According to RPBE at r2SCAN's lattice, sodium substituting for gallium (Na_Ga) in GaN (charge -2, C3v symmetry, local vibrational mode: the 3rd highest of 7, mostly of atoms other than the defect's Na, 2-fold degenerate) (remark: may lie within the host's longitudinal optical band) has a harmonic vibrational frequency of 751 cm-1. At the HSE06 at r2SCAN's lattice level, a pair made of cadmium substituting for indium and hydrogen in an interstitial position (Cd_In–Hᵢ) in InP (charge 0, C3v symmetry, local vibrational mode: the 3rd highest of 3 found about its light atoms, mostly of atoms other than the defect's H, in a phonon gap) (remark: its lab check passed, but had no case like this) shows an ω_harm (64-site cell, 1 k-point) of 224 cm-1. According to PBEsol at r2SCAN's lattice, a pair made of copper substituting for gallium and nitrogen substituting for arsenic (Cu_Ga–N_As) in GaAs (charge -2, C3v symmetry, local vibrational mode: the 2nd highest of 2) has an ω_harm (64-site cell, 1 k-point) of 411 cm-1. At the r2SCAN+rVV10 level, the band of the twist of NH2 bonded to N and Rh (mixed with the rock of NH2 bonded to N and Rh; one mode per cell) at the reacting site after the step N2H4 → NHNH2* + H* (N2H4 dissociates at a bond to H) on Rh(111) (clean) (1.0 nm² cell) (remark: such values missed their lab check in r2SCAN+rVV10; the product may have lower forms) shows a harmonic frequency of 1222 cm-1 and a harmonic frequency of the deuterated isotopologue (D replacing H) of 927 cm-1. At the PBEsol at r2SCAN's lattice level, a pair made of magnesium substituting for aluminum and nitrogen substituting for oxygen (Mg_Al–N_O) in θ-Al₂O₃ in C2/m, No. 12 (charge +1, at a 3-fold site of O, C1 symmetry, local vibrational mode: the only one, mainly a stretch of O-N) (remark: its lab check passed, but had no case like this) shows a harmonic vibrational frequency of 1045 cm-1. According to DFT-PBEsol, the band of the bend of OH bonded to two Hf (the higher in wavenumber of 2 such; one mode per cell) at the reacting site before the step N-H* + SiMe3(NMe2) → N-SiMe3* + HNMe2 on m-HfO₂(001), aminated, with bridging NH₂ and bridging OH densities of 3.8 and 3.8 per nm² respectively (1.1 nm² cell) (remark: such values missed their lab check in r2SCAN+rVV10) has a harmonic frequency of 1204 cm-1. According to DFT-r2SCAN, phosphorus substituting for selenium (P_Se) in 2H-WSe₂ (2H polytype, at the measured lattice, charge 0, C3v symmetry, local vibrational mode: the highest of 2, 2-fold degenerate) has a harmonic vibrational frequency of 362 cm-1 and a harmonic vibrational frequency ω calculated with the smaller number of displacements used for comparing DFT functionals of 364 cm-1. According to r2SCAN+rVV10, a gain peak (mostly the bend of NH bonded to two Si) in the infrared difference spectrum (after less before, reacting groups only, field normal to the surface, 20 cm-1 line width) of the step Mo(CO)6 → Mo(CO)5* + CO on β-phase Si₃N₄ (0001) surface with areal densities of 6.0 NH₂/nm² and 6.0 NH/nm² (1.5 nm² cell) (remark: such values missed their lab check in r2SCAN+rVV10; the product may have lower forms) has a harmonic frequency of 1161 cm-1. According to rev-vdW-DF2, the band of the bend of PH bonded to Ga, In and P (the higher in wavenumber of 2 such; one mode per cell) at the reacting site before the step Zn(CH3)2(g) + H* → ZnCH3* + CH4(g) (at a surface P atom; with one H on each dimer) on H-covered In0.5Ga0.5P(001)-2×2 (1.3 nm² cell) has a harmonic frequency of 719 cm-1. According to DFT-PBEsol, the band of the rock of CH3 bonded to Si and W (the lower in wavenumber of 2 such; 3 modes per cell) at the reacting site after the step SiMe3(NMe2) → SiMe3* + NMe2* on W(110) (clean) (1.1 nm² cell) (remark: such values missed their lab check in r2SCAN+rVV10; the product may have lower forms) has an intensity-weighted band centre (harmonic) of 719 cm-1. According to rev-vdW-DF2, the band of the rock of CH3 bonded to Pt (mixed with the bend of CH bonded to two C and Pt; 6 modes per cell) at the reacting site after the step Pt(MeCp)Me3 → C9H15Pt* + H* (Pt(MeCp)Me3 dissociates at a C-H bond of the ring's methyl) on iridium(111) carrying a quarter monolayer of oxygen in fcc hollows, (2×2) (1.0 nm² cell) (remark: such values missed their lab check in r2SCAN+rVV10; the product may have lower forms) has an intensity-weighted band centre (harmonic) of 847 cm-1. At the r2SCAN+rVV10 level, the band of the Si-H stretch of SiH bonded to B, two Si and Sn (one mode per cell) at the reacting site after the step BH3(g) → BH2* + H* (at the two atoms of one dimer (bare Si and bare Sn)) on clean 2×1-reconstructed Si(001) surface (2.4 nm² cell) (remark: the product may have lower forms) shows a harmonic frequency of 2078 cm-1, a 0→1 transition wavenumber (Morse oscillator estimate) of 1992 cm-1 and a harmonic frequency of the deuterated isotopologue (D replacing H) of 1494 cm-1. At the HSE06-D3(BJ) level, the band of the Al-O stretch of OH bonded to Al (2 modes per cell) at the reacting site after the step O-H* + HfCl4 → O-HfCl3* + HCl on OH/H-terminated AlN(101̄0) (one OH on each surface Al, one H on each surface N) (0.9 nm² cell) (remark: the product may have lower forms) shows an intensity-weighted band centre (harmonic) of 829 cm-1. At the r2SCAN+rVV10 level, the band of the twist of CH2 bonded to C and Ru (mixed with the C-C stretch of CH bonded to two C and Pt; bend of CH bonded to two C and Pt; one mode per cell) at the reacting site after the step Pt(MeCp)Me3 → C9H15Pt* + H* (Pt(MeCp)Me3 dissociates at a C-H bond of the ring's methyl) on Ru(0001) with 0.25 ML of O in hcp hollows, (2×2) (1.0 nm² cell) (remark: such values missed their lab check in r2SCAN+rVV10; the product may have lower forms) shows a harmonic frequency of 1036 cm-1 and a harmonic frequency of the deuterated isotopologue (D replacing H) of 785 cm-1. According to DFT-PBEsol, the band of the skeletal bend at CH bonded to Al and two C (mixed with the skeletal bend at CH bonded to two C; one mode per cell) at the reacting site after the step RuCp2 → Ru(C5H5)* + C5H5* on bare Al(111) (1.1 nm² cell) (remark: such values missed their lab check in r2SCAN+rVV10; the product may have lower forms) has a harmonic frequency of 563 cm-1. According to r2SCAN+rVV10, the band of the Mo-Cl stretch of Cl bonded to Mo (mixed with the In-O stretch of OH bonded to Ga and In; one mode per cell) at the reacting site before the step O-MoO2Cl* + H2O → O-MoO2(OH)* + HCl (earlier: MoO2Cl2 binds at O-H and loses Cl as HCl) on OH-terminated amorphous InGaZnO₄ (6.9 OH nm⁻²) (1.2 nm² cell) (remark: such values missed their lab check in r2SCAN+rVV10; one small patch, and a learned potential made the glass; less sure, as it couples to atoms that were held) has a harmonic frequency of 398 cm-1 and a harmonic frequency of the deuterated isotopologue (D replacing H) of 391 cm-1. At the DFT-r2SCAN level, a pair made of magnesium substituting for zinc and lithium in an interstitial position (Mg_Zn–Liᵢ) in ZnO (charge +1, Cs symmetry, local vibrational mode: the highest of 5) (remark: its lab check passed, but had no case like this; may lie within the host's longitudinal optical band) shows a harmonic vibrational frequency of 595 cm-1 and an ω_harm (⁶Li substituted for ⁷Li at the defect Li) of 616 cm-1. According to r2SCAN+rVV10, the band of the O-H stretch of hydrogen-bonded OH bonded to Si (2 modes per cell) at the reacting site before the step Hf-O-H* + ZnEt2 → Hf-O-ZnEt* + C2H6 (earlier: HfCl4 binds at O-H and loses Cl as HCl, then H2O replaces the grafted group's Cl with OH, releasing HCl (three times)) on OH-terminated α-cristobalite SiO₂(101) with 4.9 single Si-OH groups per nm² (1.6 nm² cell) (remark: such values missed their lab check in r2SCAN+rVV10) has an intensity-weighted band centre (harmonic) of 3338 cm-1 and a harmonic frequency of the deuterated isotopologue (D replacing H) of 2438 cm-1. According to DFT-r2SCAN, a pair made of a substitutional boron dopant and a substitutional silicon dopant (B_Ge–Si_Ge) in Ge (at the measured lattice, charge -1, C3v symmetry, local vibrational mode: the highest of 4, mainly a stretch of Si-B) has a harmonic vibrational frequency of 584 cm-1, an ω_harm (64-site cell, 1 k-point) of 597 cm-1, a harmonic frequency with the defect's ²⁸Si replaced by ³⁰Si of 581 cm-1 and a harmonic LVM frequency for ¹⁰B instead of ¹¹B at the defect B site of 608 cm-1. According to DFT-r2SCAN, a pair made of hydrogen in an interstitial position and hydrogen in an interstitial position (Hᵢ–Hᵢ) in CdTe (charge 0, D2d symmetry, local vibrational mode: the highest of 5, mainly a stretch of H-H) has a harmonic vibrational frequency of 4247 cm-1, an ω_harm (64-site cell, 1 k-point) of 4266 cm-1 and a harmonic frequency with both H atoms of the defect replaced by D of 3004 cm-1. According to DFT-PBEsol, a pair made of carbon substituting for sulfur and selenium substituting for sulfur (C_S–Se_S) in molybdenite (MoS₂) in P6₃/mmc, No. 194 (2H polytype, at the measured lattice, charge 0, C3v symmetry, local vibrational mode: the 2nd highest of 3) has a harmonic vibrational frequency of 582 cm-1. According to RPBE at r2SCAN's lattice, a pair made of arsenic substituting for silicon and nitrogen in an interstitial position (As_Si–Nᵢ) in 4H-SiC (4H polytype, charge +1, C1 symmetry, local vibrational mode: the 3rd highest of 4) (remark: may lie within the host's longitudinal optical band) has a harmonic vibrational frequency of 992 cm-1. At the r2SCAN+rVV10 level, the band of the Mo-S stretch of S bonded to Mo and Zn (one mode per cell) at the reacting site after the step S-H* + MoO2Cl2 → S-MoO2Cl* + HCl on cubic (zinc-blende) ZnS(110) with H₂S adsorbed two-thirds molecularly and one-third dissociatively as SH and H, at one molecule per surface Zn site (1.2 nm² cell) (remark: the product may have lower forms) shows a harmonic frequency of 460 cm-1 and a harmonic frequency of the deuterated isotopologue (D replacing H) of 463 cm-1. At the rev-vdW-DF2 level, the band of the antisymmetric W-Cl stretch of Cl bonded to Mo and W (one mode per cell) at the reacting site before the step WCl4* → WCl3* + Cl* (earlier: WCl5 dissociates at its bond to Cl) on Mo(110) (clean) (1.1 nm² cell) (remark: such values missed their lab check in r2SCAN+rVV10) shows a harmonic frequency of 302 cm-1.